First-principles data

compound; symmetry; theory; result
Ag₃VSe₄; #215; HSE06; theoretical band gap 1.57 eV
LiAlTiO4; Imma; r2SCAN; net magnetic moment 0.00 μB per atom
Zr₈Fe₃Sb; #89; PBE; "largest atomic moment 2.01 μB; magnetisation 0.00 T; size of the spin polarisation at Fermi level 0.0 %; lead of parallel spins over the best other order -15 meV per magnetic atom"
AsTeO₄F; #85; r²SCAN+D4; "density 4.70 g/cm³; energy above competing phases -15 meV/atom"
Na₂SiTeO₆; #148; a learned potential, on a structure that the potential relaxed and DFT didn't; "volume by a learned potential, on a structure that it relaxed and DFT didn't 9.54 Å³ per atom; formation energy by a learned potential, on a structure that it relaxed and DFT didn't -1.932 eV per atom; energy above rivals by a learned potential, on a structure that it relaxed and DFT didn't 163 meV per atom"
Cu₂MnTe₂; #166; r²SCAN+rVV10; "largest atomic moment 4.18 μB; magnetisation 0.00 T; lead of parallel spins over the best other order -306 meV per magnetic atom"
Fe₃O₂(SO₄)₂; #2; r2SCAN; "largest atomic moment 3.80 μB; magnetisation 0.27 T; size of the spin polarisation at Fermi level 100 %; lead of parallel spins over the best other order -149.4 meV per magnetic atom"
NiVN; P3m1; r2SCAN; "shear modulus 145 GPa; Young's modulus 364 GPa"
TiNb₂MoC₄; #156; r2SCAN; "shear modulus 201 GPa; Young's modulus 495 GPa"
LaUO₄; #141; r2SCAN; formation energy -3.68 eV per atom
Co2In2Cr7S16; R3m; r2SCAN; "largest atomic moment 2.79 μB; magnetisation 0.41 T; lead of parallel spins over the best other order -14 meV per magnetic atom"
ThCuAl; P-62m; r2SCAN; "density 8.68 g/cm³; cohesive energy 4.84 eV/atom; states at Fermi level 0.736 per eV per atom"
Lu₂Th₃C; #166; r2SCAN; volume 26.1 Å³ per atom
AlOBr; #59; HSE06; theoretical least direct gap 5.85 eV
Cs₄PdBr₂; #122; r²SCAN+rVV10; "density 4.48 g/cm³; energy above competing phases 36 meV/atom; cohesive energy 2.64 eV/atom"
La₂Y₂N₂Te₃; #12; r²SCANh; volume 27.0 Å³ per atom